monoclinic HfZrZnN in C2/m, 2/2 superlattice
functional: PET-OMat-S (machine-learned potential)
compression modulus: 138 GPa

orthorhombic Pt2Ag5Au5 in Pmmm, 1/1 superlattice
functional: EAM (force field)
compression modulus: 152 GPa

orthorhombic Co2PtNi3 in Amm2
functional: SevenNet-0 (machine-learned potential)
compression modulus: 234 GPa

tetragonal Rb2SrCaAs2 in P-4m2
functional: PET-OMat-S (machine-learned potential)
compression modulus: 19 GPa

monoclinic AgInSeS in Pm, 1/1 superlattice
functional: MACE-MPA-0 (machine-learned potential)
compression modulus: 40 GPa

Cu2AlGaO4 in P-6m2, 2 + 2 superlattice
functional: DFT-PBEsol
compression modulus: 175 GPa

tetragonal LaCuAuGaGe in P-4m2, 2/2 superlattice
functional: DFT-PBEsol
compression modulus: 103 GPa

monoclinic NbVReMoB4 in Cm, 1/1 superlattice
functional: PET-OMAD-S (machine-learned potential)
compression modulus: 275 GPa